Relaxed structures from a DFT study of an ordered monolayer of the amine C6H7N (R-NH2 → RNH2*, R = phenyl) on bare CoSi2(111), ending in a Si-Co-Si trilayer

They can include metastable forms, forms that only their symmetry keeps from distorting, and reference structures, such as a clean host or a free molecule. Many lattices were held, and may come from another functional. Learned potentials proposed many of the starting structures, and made any amorphous part.

A slab (12 C, 12 Co, 14 H, 2 N and 24 Si atoms), relaxed in rev-vdW-DF2 with the first 12 atoms held:
64
Lattice="-7.5057 0 0 0 -6.5001 0 0 0 36" pbc="T T F"
Si -5.629 -3.25 1
Si -1.876 -3.25 1
Si -3.753 0 1
Si 0 0 1
Co -3.753 -4.333 1.766
Co 0 -4.333 1.766
Co -5.629 -1.083 1.766
Co -1.877 -1.083 1.766
Si -5.629 -5.417 2.532
Si -1.877 -5.417 2.532
Si -3.753 -2.167 2.532
Si 0 -2.167 2.532
Si -3.758 -4.342 4.041
Si -0.005 -4.343 4.041
Si -5.619 -1.096 4.06
Si -1.866 -1.096 4.06
Co -5.639 -5.42 4.869
Co -1.886 -5.419 4.87
Co -7.49 -2.181 4.88
Co -3.737 -2.18 4.881
Si -5.618 -3.253 5.712
Si -1.865 -3.253 5.714
Si -3.764 -0.007 5.681
Si -0.009 -0.008 5.679
Si -5.656 -5.42 7.188
Si -1.905 -5.419 7.19
Si -7.478 -2.194 7.204
Si -3.725 -2.194 7.205
Co -5.598 -3.263 8.028
Co -1.845 -3.262 8.03
Co -3.785 -0.015 7.973
Co -0.032 -0.014 7.971
Si -7.497 -4.364 8.744
Si -3.745 -4.363 8.744
Si -5.646 -1.09 8.701
Si -1.892 -1.088 8.701
H -7.145 -1.908 10.57
H -3.387 -1.894 10.58
N -6.459 -1.174 10.802
N -2.701 -1.158 10.806
H -6.951 -0.271 10.811
H -3.194 -0.255 10.807
H -5.656 -3.575 11.592
H -1.888 -3.549 11.609
C -5.745 -1.457 11.996
C -1.988 -1.431 12.003
C -5.389 -2.779 12.296
C -1.626 -2.749 12.31
H -5.659 -5.888 12.606
H -1.911 -5.858 12.603
C -5.379 -0.416 12.858
C -1.627 -0.384 12.86
C -4.715 -3.052 13.487
C -0.953 -3.014 13.503
H -4.436 -4.083 13.723
H -0.668 -4.042 13.743
C -4.712 -0.705 14.047
C -0.961 -0.665 14.052
C -4.392 -2.025 14.376
C -0.636 -1.981 14.388
H -4.443 -6.393 14.728
H -0.697 -6.348 14.73
H -3.863 -2.247 15.305
H -0.106 -2.196 15.318

A slab (12 C, 12 Co, 14 H, 2 N and 24 Si atoms), relaxed in rev-vdW-DF2 with the first 12 atoms held:
64
Lattice="3.7529 6.5001 0 -3.7529 6.5001 0 0 0 36" pbc="T T F"
Si 0 0 1
Si -1.876 3.25 1
Si 1.877 3.25 1
Si 0 6.5 1
Co 0 2.167 1.766
Co -1.877 5.417 1.766
Co 1.876 5.417 1.766
Co 0 8.667 1.766
Si 0 4.333 2.532
Si -1.877 7.583 2.532
Si 1.876 7.583 2.532
Si 0 10.834 2.532
Si 1.871 5.404 4.047
Si -0.006 8.654 4.047
Si -0.008 2.167 4.066
Si -1.884 5.418 4.066
Co -0.007 4.344 4.88
Co -1.883 7.594 4.881
Co 1.87 7.57 4.869
Co -0.006 10.82 4.869
Si 1.865 3.257 5.705
Si -0.011 6.507 5.705
Si 1.876 9.745 5.662
Si 0 12.995 5.662
Si -0.013 4.348 7.202
Si 1.867 7.537 7.191
Si -1.889 7.598 7.202
Si -0.01 10.788 7.192
Co 1.848 3.256 8.03
Co -0.028 6.506 8.031
Co 1.878 9.706 7.958
Co 0.002 12.956 7.959
Si -0.014 2.137 8.69
Si -1.89 5.387 8.691
Si 1.873 5.415 8.742
Si -0.004 8.665 8.743
H -0.485 4.479 10.581
H -2.357 7.73 10.577
H -0.131 0.598 10.787
N 0.415 1.469 10.789
H -2.012 3.848 10.785
N -1.466 4.719 10.79
H 0.202 6.609 11.603
H -1.666 9.859 11.597
C 0.292 2.227 11.984
C -1.592 5.476 11.985
C 1.259 3.193 12.295
C -0.627 6.442 12.299
H 2.202 7.77 12.577
H 0.319 11.014 12.575
C -0.801 2.024 12.836
C -2.685 5.27 12.836
C 1.151 3.911 13.486
C -0.736 7.156 13.493
H 1.903 4.665 13.73
H 0.016 7.911 13.739
C -0.892 2.745 14.027
C -2.777 5.987 14.029
C 0.091 3.678 14.366
C -1.796 6.921 14.371
H 2.018 9.073 14.701
H 0.132 12.312 14.702
H 0.012 4.246 15.295
H -1.877 7.486 15.302

A slab (12 C, 12 Co, 14 H, 2 N and 24 Si atoms), relaxed in rev-vdW-DF2 with the first 12 atoms held:
64
Lattice="3.7529 6.5001 0 -3.7529 6.5001 0 0 0 36" pbc="T T F"
Si 0 0 1
Si -1.876 3.25 1
Si 1.877 3.25 1
Si 0 6.5 1
Co 0 2.167 1.766
Co -1.877 5.417 1.766
Co 1.876 5.417 1.766
Co 0 8.667 1.766
Si 0 4.333 2.532
Si -1.877 7.583 2.532
Si 1.876 7.583 2.532
Si 0 10.834 2.532
Si 1.875 5.413 4.047
Si 0 8.66 4.046
Si 0 2.17 4.067
Si -1.876 5.413 4.051
Co 0.001 4.347 4.889
Co -1.869 7.586 4.886
Co 1.869 7.584 4.88
Co -0.002 10.823 4.864
Si -0.001 0.003 5.629
Si -1.872 3.251 5.68
Si 1.871 3.252 5.688
Si 0.001 6.513 5.726
Si 0.005 4.36 7.204
Si -1.868 7.585 7.213
Si 1.87 7.578 7.207
Si -0.007 10.803 7.172
Co 0.003 12.976 7.903
Co -1.868 3.244 7.986
Co 1.863 3.245 8.004
Co 0.004 6.514 8.073
Si -0.013 2.169 8.681
Si -1.891 5.394 8.657
Si 1.896 5.402 8.703
Si 0.005 8.699 8.731
H 3.223 7.214 10.549
N 0.015 1.592 10.584
H -2.735 7.801 10.739
H -0.898 6.517 11.039
H 1.145 3.873 11.372
H -2.898 5.076 11.401
C -0.368 2.38 11.738
N -1.259 7.139 11.772
C 0.37 3.518 12.062
H -0.549 7.792 12.101
H 1.834 7.497 12.311
C -2.953 5.519 12.403
C 2.376 8.41 12.579
C -2.087 6.571 12.749
H -0.762 10.696 13.054
C 0.115 4.165 13.274
C -0.107 11.525 13.337
H 0.69 5.055 13.541
C 2.134 9.061 13.788
C -2.149 7.108 14.045
C -0.863 3.68 14.144
H -1.486 7.937 14.317
H 1.361 8.685 14.463
C -0.175 12.065 14.625
C -3.062 6.607 14.971
H -1.061 4.196 15.085
H 2.864 5.174 15.353
H -3.102 7.042 15.972

A slab (12 C, 15 Co, 14 H, 2 N and 30 Si atoms), relaxed in rev-vdW-DF2 with the first 15 atoms held:
73
Lattice="-9.3821 3.2501 0 0 -6.5001 0 0 0 36" pbc="T T F"
Si -5.629 -3.25 1
Si -1.876 -3.25 1
Si -7.506 0 1
Si -3.753 0 1
Si 0 0 1
Co -3.753 -4.333 1.766
Co 0 -4.333 1.766
Co -5.629 -1.083 1.766
Co -1.877 -1.083 1.766
Co -7.506 2.167 1.766
Si -1.877 -5.417 2.532
Si -7.506 -2.167 2.532
Si -3.753 -2.167 2.532
Si 0 -2.167 2.532
Si -5.629 1.083 2.532
Si -3.746 -4.346 4.047
Si -9.369 -1.096 4.047
Si -5.624 -1.095 4.051
Si -1.868 -1.095 4.061
Si -7.5 2.156 4.06
Co -1.866 -5.419 4.873
Co -7.498 -2.177 4.884
Co -3.746 -2.178 4.882
Co -9.374 1.074 4.875
Co -5.627 1.081 4.88
Si -5.63 -3.253 5.712
Si -1.871 -3.249 5.708
Si -7.502 0 5.704
Si -3.744 -0.004 5.675
Si -9.378 3.243 5.702
Si -1.863 -5.417 7.195
Si -7.506 -2.178 7.214
Si -3.737 -2.184 7.209
Si -9.366 1.058 7.197
Si -5.617 1.073 7.2
Co -5.622 -3.265 8.025
Co -1.854 -3.26 8.025
Co -7.498 -0.005 8.019
Co -3.74 -0.009 7.966
Co -0.001 -0.029 8.011
Si -3.745 -4.351 8.729
Si -5.626 -1.079 8.706
Si -1.872 -1.09 8.716
Si -7.493 2.155 8.73
Si -9.375 -1.109 8.754
H -3.296 -1.958 10.705
N -7.72 2.285 10.808
H -8.125 -3.274 10.903
N -2.658 -1.171 10.881
H -3.185 -0.291 10.923
H -8.471 1.604 11
H -1.568 -3.495 11.531
C -6.575 2.078 11.646
H -6.067 -2.327 11.701
H -6.832 -0.06 11.677
C -1.719 -1.375 11.913
C -5.795 -3.331 12.038
C -6.22 0.779 12.019
C -1.205 -2.663 12.141
H -1.604 -5.782 12.435
C -1.218 -0.285 12.64
C -4.678 -3.54 12.849
C -5.097 0.579 12.824
C -0.228 -2.851 13.121
H -4.833 -0.432 13.142
C -4.328 -4.833 13.248
H -4.074 -2.691 13.178
H -9.209 -0.604 13.291
C -0.248 -0.491 13.622
H -3.465 -4.99 13.899
C -9.134 1.477 13.873
H -9.257 -2.891 14.2
H -8.367 1.322 14.635

A slab (12 C, 15 Co, 14 H, 2 N and 30 Si atoms), relaxed in rev-vdW-DF2 with the first 15 atoms held:
73
Lattice="-9.3821 3.2501 0 0 -6.5001 0 0 0 36" pbc="T T F"
Si -5.629 -3.25 1
Si -1.876 -3.25 1
Si -7.506 0 1
Si -3.753 0 1
Si 0 0 1
Co -3.753 -4.333 1.766
Co 0 -4.333 1.766
Co -5.629 -1.083 1.766
Co -1.877 -1.083 1.766
Co -7.506 2.167 1.766
Si -1.877 -5.417 2.532
Si -7.506 -2.167 2.532
Si -3.753 -2.167 2.532
Si 0 -2.167 2.532
Si -5.629 1.083 2.532
Si -9.375 -1.083 4.046
Si -7.501 2.166 4.046
Si -3.747 -4.362 4.064
Si -5.63 -1.105 4.051
Si -1.862 -1.103 4.051
Co -1.863 -5.432 4.884
Co -7.514 -2.163 4.885
Co -3.746 -2.191 4.87
Co -9.364 1.087 4.887
Co -5.634 1.065 4.884
Si -5.631 -3.257 5.672
Si -1.865 -3.256 5.679
Si -7.508 -0.005 5.739
Si -3.749 -0.006 5.674
Si -9.372 3.246 5.736
Si -1.848 -5.438 7.211
Si -7.508 -2.173 7.201
Si -3.741 -2.187 7.194
Si -9.362 1.075 7.206
Si -5.638 1.059 7.211
Co -5.62 -3.274 7.968
Co -1.867 -3.27 7.977
Co -3.743 -0.013 7.975
Co -7.504 -0.017 8.072
Co -9.369 3.237 8.065
Si -3.741 -4.351 8.712
Si -0.001 -4.343 8.75
Si -5.612 -1.109 8.681
Si -1.878 -1.098 8.706
Si -7.494 2.166 8.731
N -3.869 -4.237 10.728
H -4.071 -3.237 10.883
H -6.812 0.442 10.929
H -4.731 -4.769 11.005
H -1.77 -2.717 11.38
H -6.07 -1.79 11.408
C -2.715 -4.655 11.505
H -3.428 -0.183 11.738
C -1.691 -3.74 11.758
N -6.397 0.833 11.787
C -2.618 0.523 11.943
H -6.951 1.624 12.12
C -5.843 -1.457 12.428
C -0.563 -4.151 12.471
H -9.14 -0.189 12.666
C -1.487 0.124 12.66
C -6.049 -0.109 12.772
C -0.458 -5.47 12.921
H -1.42 -0.905 13.024
H -5.179 -3.396 13.098
C -5.356 -2.354 13.379
H -8.955 -2.533 13.481
C -5.812 0.297 14.096
H -5.992 1.337 14.383
C -5.091 -1.942 14.687
C -5.338 -0.613 15.04
H -4.701 -2.648 15.422
H -5.153 -0.275 16.062

A slab (12 C, 15 Co, 14 H, 2 N and 30 Si atoms), relaxed in rev-vdW-DF2 with the first 15 atoms held:
73
Lattice="-9.3821 3.2501 0 0 -6.5001 0 0 0 36" pbc="T T F"
Si -5.629 -3.25 1
Si -1.876 -3.25 1
Si -7.506 0 1
Si -3.753 0 1
Si 0 0 1
Co -3.753 -4.333 1.766
Co 0 -4.333 1.766
Co -5.629 -1.083 1.766
Co -1.877 -1.083 1.766
Co -7.506 2.167 1.766
Si -1.877 -5.417 2.532
Si -7.506 -2.167 2.532
Si -3.753 -2.167 2.532
Si 0 -2.167 2.532
Si -5.629 1.083 2.532
Si -3.739 -4.346 4.049
Si -9.373 -1.095 4.048
Si -5.627 -1.095 4.051
Si -1.875 -1.095 4.058
Si -7.497 2.153 4.059
Co -1.863 -5.426 4.878
Co -7.503 -2.183 4.881
Co -3.752 -2.176 4.887
Co -9.379 1.082 4.87
Co -5.618 1.082 4.883
Si -5.632 -3.255 5.719
Si -1.874 -3.252 5.702
Si -7.503 -0.001 5.678
Si -3.74 -0.005 5.698
Si -9.379 3.239 5.728
Si -1.859 -5.43 7.198
Si -7.51 -2.187 7.204
Si -3.742 -2.183 7.215
Si -9.369 1.057 7.194
Si -5.617 1.071 7.209
Co -5.63 -3.265 8.035
Co -1.859 -3.267 8.01
Co -7.501 -0.016 7.975
Co -3.736 -0.013 8.001
Co -9.377 3.211 8.056
Si -3.749 -4.351 8.731
Si -9.372 -1.106 8.735
Si -5.634 -1.084 8.719
Si -1.87 -1.111 8.749
Si -7.493 2.146 8.743
H -3.346 -1.995 10.722
N -7.503 1.792 10.847
N -2.637 -1.271 10.9
H -7.198 0.809 10.878
H -3.099 -0.359 10.985
H -8.509 1.834 11.064
H -1.674 -3.682 11.437
H -8.098 -2.194 11.433
C -6.719 -3.836 11.668
C -7.158 -2.527 11.886
C -1.717 -1.58 11.926
H -5.141 1.22 11.956
C -1.278 -2.903 12.096
C -5.488 -4.264 12.17
C -6.375 -1.66 12.648
H -1.516 0.472 12.574
C -1.176 -0.558 12.721
H -6.726 -0.64 12.835
C -4.712 -3.39 12.934
C -0.331 -3.194 13.079
C -5.155 -2.087 13.18
H -9.375 -0.974 13.212
H -3.755 -3.727 13.34
C -0.232 -0.863 13.703
H -4.547 -1.407 13.784
C -9.189 1.069 13.889
H -9.205 3.185 14.327
H -8.452 0.833 14.66
